monoclinic HfO2 [P21/c], Ru on Hf's site, net spin 2 μB at charge 0 and 1 μB at charge -1; HISS (remark: such values missed their lab check); vertical emission energy for recombination of a conduction band electron with the defect in charge state 0 2.52 eV; vertical electron photoionization energy of the defect in charge state -1 4.37 eV
neutral complex [Sb(C6H6O7)(OH)] in water, distorted seesaw, singlet, ligand bound by 1 alcohol O and 2 carboxyl O, protonated at carboxyl O ×2; ligand, in any protonation state: citrate; B3LYP-D4/C-PCM with no outer waters; O–H distance for the bond involving the most positive hydrogen atom 0.977 Å; zero-point vibrational energy 375.6 kJ/mol; number of atoms directly bonded to the antimony atom 4
TiO2 in the rutile structure with Ti partially replaced by Al and Ta (1 and 1, respectively, in 16 formula units), lowest arrangement found, stress-free, space group Fmmm, the ideal rutile cell's axes a ≤ b, single domain at 0 K and fixed strain; LDA (remark: the same calculation in r2SCAN+rVV10 missed its lab check; undoped rutile TiO2 comes out much too soft); dielectric constant along c between fields of ±1 MV/cm 193; ΔP_c at 1 MV/cm 16.99 μC/cm2; c-axis energy storage density (ESD) at 1 MV/cm 7.96 J/cm³
Rh(111) with adsorbed CNH2; rev-vdW-DF2; net QTAIM charge on the adsorbate -0.09 e; adsorption-induced work function shift Δφ for a surface area of 1.01 nm² per adsorbate -0.84 eV; highest harmonic vibrational frequency of the adsorbate 3532 cm^-1